Simulation summary

Ga₂InBP₄ in Amm2 by SevenNet-l3i5 (machine-learned potential) -> shear modulus (VRH average) 26.72 GPa, Young's modulus (Voigt–Reuss–Hill average) 70.89 GPa, isotropic Poisson ratio (VRH) 0.326, empirically estimated Vickers hardness 4.035 GPa, polycrystalline longitudinal sound velocity 5.010 km/s, polycrystalline transverse sound velocity 2.543 km/s
NbCs₂SeCl₅ in I4mm by GAM -> cell volume per atom 33.6 A^3/atom
PtSi₄P₄ in P1, point defect B_{Si} (site 4 of 4), 1 in 16 by HSE06 -> substitutional energy 0.77 eV
CrCdRbCl₆ in P312, point defect Ti_{Cr}, 1 in 6 by HSE06 -> cell parameter a 6.589 Å, cell parameter along the c axis 7.288 Å, avg. dopant–NN distance (6 neighbors) 2.439 Å, lattice volume change on a per-atom basis 0.483 %
MoRh2Al in P4/mmm, (110) surface, 9.9 Å film by r2SCAN+D3(BJ)+SOC -> work function Φ 4.63 eV
CdPSe2S in C2/m, sheet, 1 layer by LDA+SOC -> IP 5.90 eV
ZnGePAs in Cc, (010) surface, 15.7 Å film by OFR2 -> computed energy gap 0.66 eV
Ge2As2Te5 in P-3m1 by HSE06 -> computed maximum gap around the Fermi energy 0.495 eV, computed E_gap (HOMO-LUMO) 0.495 eV
NbScSi in P4/nmm, (100) facet, 9.6 Å film by HSE06 -> computed energy gap 0.00 eV
Ni₃Co₂Fe₃ in P4mm, (110) facet, 6.9 Å film by HSE06 (remark: doubtful: it includes the strain energy of another functional's geometry) -> surface energy 1.66 J m⁻²
MgH6Cu3O6Cl2 in P-3m1, F substituting for O, 1 in 18 by PBEsol -> substitutional energy -0.33 eV
Ba2AgIn3Sn4 in P-4m2 by optB88-vdW -> near-Fermi-level density of states (DOS, window half-width ≈ 0.4 eV) 0.384 states/eV per atom
Gd2CuO4 in Cmce, neutral Gd-on-Cu antisite, 28-atom cell, from the pure elements by r2SCAN -> formation enthalpy -4.49 eV
Zn₅CdS₅Se in Cm, point defect Se_{S}⁰ (site 3 of 5), 36-atom cell, from the pure elements by HSE06 (remark: doubtful: it includes the strain energy of another functional's geometry) -> formation enthalpy 0.24 eV
La3Co2Sn7 in P2/m, neutral O interstitial, 24-atom cell by LDA -> near-Fermi-level density of states (DOS, window half-width ≈ 0.4 eV) 0.591 states/eV per atom
W2Ta5Mo in P4/mmm by PET-OMat-S (machine-learned potential) -> cell volume per atom 17.3 A^3/atom
HfSc₃ in Pmmn by HSE06 -> cell volume per atom 24.3 A^3/atom
Ga₅InTe₃Se₃ in Cm, two-dimensional crystal, 1 layer by HSE06+D3 -> computed energy gap 2.39 eV
CdMgSSe in P3m1, point defect V_{Cd}⁰ (site 1 of 3), 48-atom cell, from the pure elements by LDA (remark: doubtful: it includes the strain energy of another functional's geometry) -> formation enthalpy 3.71 eV
Pd₃Ta, film with its surfaces parallel to the (101̄0) planes, about 14 Å thick ({10-10} on the underlying hexagonal axes) by HSEsol -> computed energy gap 0.00 eV
BeAg2SiTe2Se2 in C2 by PBEsol -> average electron effective mass 0.13 m_0
elpasolite CuNaRb₂F₆ by DD-r2SCANH -> computed E_gap (HOMO-LUMO) 6.866 eV, largest local spin magnetic moment μ_spin 1.351 μ_B
KSbSSe in Cm by TM (remark: doubtful: it includes the strain energy of another functional's geometry) -> heat of formation -0.74 eV atom⁻¹
Al₂Ga₃InP₆ in C222, point defect Gaᵢ⁰, 24-atom cell by r2SCAN -> max. displacement of host atoms 0.145 Å